DFT results

formula & space group & system & method & WF [eV] \\
\hline
BaZn2Si2 & I4/mmm & (100) surface, 8.9 Å film & r2SCAN+SOC & 3.12 \\